Calculated properties

| compound | case | method | remark | total energy minus the combined energy of 0.875 CaTiO$_3$ and 0.125 CaSnO$_3$, each in the perovskite structure [meV per formula unit] |
|---|---|---|---|---|
| Sn-substituted perovskite CaTiO$_3$ (1 Sn on Ti sites per 8 formula units) | zero applied stress | GGA-PBEsol | not checked against measurements | 23.5 |